First-principles data

Within r2SCAN+rVV10, a free-standing (110) film of 8 cation layers cut from monoclinic (P21/c) ZrO2 (with 1 HF taken up on each face per 39 Å² cell) (remark: not checked against measurements) is found to have a surface energy (mean of both faces, relative to the crystal and free HF at 0 K) of 0.69 J m-2, a ΔE vs. bulk m-phase (P21/c) and free HF at 0 K of 206.0 meV per cation and an integral adsorption energy per HF, starting from the uncovered film (negative for exothermic uptake) of -2.469 eV.

an unsupported (011) nanosheet comprising 7 cationic layers of orthorhombic Pbcn-HfO₂ (orientation given in the axes of a 4.9 × 5.7 × 5.2 Å cell, both faces clean) was studied in r2SCAN+rVV10 (remark: not checked against measurements), where its surface energy (mean of both faces) equals 2.06 J m-2, its excess energy over the monoclinic bulk crystal (space group P21/c) equals 816.4 meV per cation, its relative energy of the parent bulk polymorph, referenced to bulk monoclinic P21/c equals 120.4 meV per cation and its absolute electrostatic potential energy difference between the vacuum regions on either side of the slab equals 0.00 eV.

Within HSE06 on r2SCAN+rVV10 geometries, a free-standing (11-20) film of 2 cation layers cut from α (corundum, R-3c) Ga2O3 (indexed on a 5.0 × 5.0 × 13.4 Å cell, bare) (remark: not checked against measurements; it may have no barrier to the lower form; only metastable) is found to have a surface energy (mean of both faces) of 1.46 J m-2, an energy relative to the bulk β (C2/m) phase of 954.7 meV per cation and an absolute electrostatic potential energy difference between the vacuum regions on either side of the slab of 0.00 eV.

a slab model of the monoclinic Hf₀.₅Zr₀.₅O₂ (001) surface (P21/c, free-standing, 8 cation layers) (interleaved Hf and Zr planes, each face modified by 2 replacement(s) of one O with 2 F per 27 Å² cell) was studied in PBEsol on r2SCAN+rVV10 geometries (remark: not checked against measurements), where its surface energy (mean of both faces, relative to the crystal and free HF and H2O at 0 K) equals -0.91 J m-2, its ΔE vs. bulk m-phase (P21/c) and free HF and H₂O at 0 K equals -188.6 meV per cation, its relative energy of the parent bulk polymorph, referenced to bulk monoclinic P21/c equals 0.1 meV per cation, its reaction energy relative to the bare film per O replaced by 2 F, consuming HF and releasing H₂O (negative if favorable) equals -2.102 eV and its absolute electrostatic potential energy difference between the vacuum regions on either side of the slab equals 0.07 eV.

a free-standing rutile (P42/mnm) SnO₂(101) slab with 6 cation layers (HF coverage of 1 per 27 Å² on each side) was studied in one-shot HSE06 on r2SCAN+rVV10 orbitals and geometries (remark: not checked against measurements), where its surface energy (mean of both faces, relative to the crystal and free HF at 0 K) equals 0.45 J m-2, its relative energy (bulk P42/mnm rutile plus free HF at 0 K taken as zero) equals 125.7 meV per cation and its integral adsorption energy per HF, starting from the uncovered film (negative for exothermic uptake) equals -2.029 eV.

Within PBEsol on r2SCAN+rVV10 geometries, a free-standing (001) film of 10 cation layers cut from rutile (P42/mnm) TiO2 (2×2 cell, with 4 HCl taken up on each face per 84 Å² cell) (remark: not checked against measurements) is found to have a surface energy (mean of both faces, relative to the crystal and free HCl at 0 K) of 0.14 J m-2 and an integral adsorption energy per HCl, starting from the uncovered film (negative for exothermic uptake) of -1.539 eV.

Within r2SCAN+rVV10//rev-vdW-DF2, a (011) slab of IrSi (iridium monosilicide) (Pnma) (outer planes as cut: Ir2/Si2/Si2/Ir2 at depths of 0.0/0.8/1.9/2.7 Å, axes: 5.6 × 3.3 × 6.3 Å) (remark: not checked against measurements) is found to have a surface energy of 2.98 J m-2.

Within LDA on r2SCAN+rVV10 geometries, a (0001)-cut slab of B4 (wurtzite, P63mc) ZnO with 6 cationic layers and vacuum on both sides (cell: 2×2, cell area: 36 Å², adsorbates per cell: 2 × (Cl⁻ on positive face + H⁺ on negative face)) (remark: not checked against measurements) is found to have a surface energy (mean of both faces, relative to the crystal and free HCl at 0 K) of 0.14 J m-2 and a total energy referenced to the bulk P63mc wurtzite crystal and isolated HCl molecules (T = 0 K) of 26.3 meV per cation.

a (10-10)-cut slab of B4 (wurtzite, P63mc) AlN with 4 cationic layers and vacuum on both sides (clean slab) was studied in PBEsol on r2SCAN+rVV10 geometries (remark: not checked against measurements), where its surface energy (mean of both faces) equals 2.35 J m-2, its energy relative to bulk wurtzite (P63mc) equals 565.7 meV per cation and its absolute electrostatic potential energy difference between the vacuum regions on either side of the slab equals 0.01 eV.

A (335) slab of TiN (titanium nitride) (Fm-3m) (unreconstructed vicinal with (111) terraces ending in N, next-to-lowest-energy edge termination in PBEsol with chemical potentials halfway between their limits, least coordinated site 3-coordinate Ti, 1.3 N missing per repeat compared with bulk and terraces) was studied in LDA on rescaled PBEsol geometries (remark: not checked against measurements), where its surface energy (chemical potentials midway between the pure elements' limits) equals 3.60 J m-2.

Within r2SCAN on r2SCAN+rVV10 geometries, a (0001)-cut slab of B4 (wurtzite, P63mc) GaN with 3 cationic layers and vacuum on both sides (2×2 cell, with 1 × (N³⁻ added on the positive face and N³⁻ taken off on the negative face) per 35 Å² cell) (remark: not checked against measurements; unsure, as the film's gap is nearly or fully closed in r2SCAN+rVV10) is found to have a surface energy (mean of both faces) of 2.77 J m-2, an energy relative to bulk wurtzite (P63mc) of 1012.1 meV per cation and a vacuum level (VL) offset of the +P face with respect to the −P face of -0.69 eV.

A (553) slab of Ir (iridium) (Fm-3m) (non-reconstructed, misoriented from the (111) plane) was studied in LDA on rescaled PBEsol geometries (remark: not checked against measurements), where its surface energy equals 3.13 J m-2.

A (211) slab of NiSi₂ (nickel disilicide) (Fm-3m) was studied in optB88-vdW//rev-vdW-DF2 (remark: not checked against measurements; in this method the crystal is unstable against its neighbouring phases), where its surface energy equals 1.29 J m-2.

a freestanding (100)-oriented film of rocksalt MgO (Fm-3m, 8 cation layers thick) (clean slab with optimized in-plane lattice vectors, areas as cleaved) was studied in PBEsol on r2SCAN+rVV10 geometries (remark: not checked against measurements), where its surface energy (mean of both faces) equals 1.00 J m-2, its energy relative to the bulk rock salt (Fm-3m) phase equals 136.7 meV per cation and its absolute electrostatic potential energy difference between the vacuum regions on either side of the slab equals 0.00 eV.

Within RPBE//rev-vdW-DF2, a (110) slab of HfSi (hafnium monosilicide) (Pnma) (outer planes as cut: Hf/Hf/Si/Si at depths of 0.0/0.5/0.9/1.2 Å, axes: 6.9 × 3.8 × 5.2 Å) (remark: not checked against measurements) is found to have a surface energy (at mid-range chemical potentials) of 2.12 J m-2.

Within rev-vdW-DF2, a (100) slab of RhAl (rhodium aluminide) (Pm-3m) (outer planes as cut: Rh/Al/Rh/Al at depths of 0.0/1.5/3.0/4.5 Å) (remark: not checked against measurements) is found to have a surface energy (at mid-range chemical potentials) of 3.14 J m-2, a surface energy (Al-poor limit) of 2.30 J m-2 and a surface energy (Al-rich limit) of 3.97 J m-2.

Within r2SCAN on r2SCAN+rVV10 geometries, a theta-Al₂O₃ (001) slab model (space group C2/m, 6 cation layers, no substrate) (Miller indices referred to a 11.8 × 2.9 × 5.6 Å cell, 2×1 surface cell, 1 NH₃ adsorbed per 34 Å² cell on each surface) (remark: not checked against measurements) is found to have a surface energy (mean of both faces, relative to the crystal and free NH3 at 0 K) of 1.24 J m-2, a 0 K formation energy E_f relative to bulk corundum (R-3c) and NH₃(g) of 274.2 meV per cation, an energy of the crystal that it was cut from relative to the bulk α (corundum, R-3c) phase of 54.6 meV per cation and an integral adsorption energy per NH₃, starting from the uncovered film (negative for exothermic uptake) of -2.708 eV.

a free-standing (11-20) film of 4 cation layers cut from hexagonal (P-3m1) La2O3 (orientation given in the axes of a 3.9 × 3.9 × 6.1 Å cell, both faces clean) was studied in PBEsol on r2SCAN+rVV10 geometries (remark: not checked against measurements), where its surface energy (mean of both faces) equals 1.05 J m-2, its energy relative to the bulk hexagonal (P-3m1) phase equals 678.7 meV per cation and its absolute electrostatic potential energy difference between the vacuum regions on either side of the slab equals 0.00 eV.

Within rev-vdW-DF2, a Rh₂Si(111) slab (Pnma) (outer planes as cut: Si/Si/Rh/Rh at depths of 0.0/0.2/0.8/1.0 Å, axes: 5.5 × 3.9 × 7.4 Å) (remark: not checked against measurements) is found to have a surface energy (at mid-range chemical potentials) of 2.41 J m-2, a surface energy (Si-poor limit) of 2.48 J m-2 and a surface energy (Si-rich limit) of 2.34 J m-2.